First-principles data

We ran HSE06 on the vacancy-vacancy pair (V_Ca–V_Ca) in CaF2 (Fm-3m) (remark: v_Ca–v_Ca(-3) may not be converged; v_Ca–v_Ca(-4) may not be converged) and found that its transition level above valence band (-3/-4) is 3.64 eV and its transition level below conduction band (-3/-4) is 5.81 eV. When gallium incorporated on the germanium sublattice in Ag2GeO3 (P2_12_12_1) is calculated with HSE06 (remark: further charges may be stable), the transition level above valence band (0/-1) is 0.42 eV and the transition level below conduction band (0/-1) is 0.89 eV. We ran r2SCAN+rVV10 with HSE06 band edges on chlorine incorporated on the oxygen sublattice in C13H20N2O (P-1) and found that its unpaired electrons (charge +1) is 0.00, its unpaired electrons (charge 0) is 1 and its unpaired electrons (charge -1) is 0.00. We ran r2SCAN on a neutral vacancy on the nickel sublattice in In2Ni9Zr (R-3m) (Wyckoff position 3b (0, 0, 0.5), in the Ni-rich limit) and found that its unrelaxed formation energy is 0.90 eV and its change of net moment is 0.6 μB. When Mg vacancy in MgHgO2 (R-3m) is calculated with r2SCAN with HSE06 band edges (remark: further charges may be stable), the transition level above valence band (-1/-2) is 1.63 eV and the transition level below conduction band (-1/-2) is 1.58 eV. When a (103)-oriented surface of CdCuAgSiS4 (I-4) (Ag termination above S, from the bulk band edges) is calculated with r2SCAN, the ionization energy is 5.43 eV. We ran HSE06 on the oxygen-titanium pair (O_i–Ti_Hf) in HfO2 (Pca2_1) and found that its metastable transition level above valence band (+2/+1) is 1.14 eV, its metastable transition level below conduction band (+2/+1) is 4.95 eV, its metastable transition level above valence band (+1/0) is 0.95 eV, its metastable transition level below conduction band (+1/0) is 5.14 eV, its metastable transition level above valence band (0/-1) is 3.06 eV and its metastable transition level below conduction band (0/-1) is 3.03 eV. We ran r2SCAN on a (10-12)-oriented surface of ScYO3 (P6_3/mmc) (a half layer of O termination above ScO) and found that its surface energy is 1.45 J/m2.